According to vdW-DF2, trigonal GaAlN2 in #156 (external pressure of 0.5 GPa) has a calculated minimum direct band gap of 2.445 eV.
According to PET-OMat-S (machine-learned potential), an atomically thin sheet of GaN (remark: without LO-TO splitting) has a highest optical phonon frequency at Γ of 691 cm-1.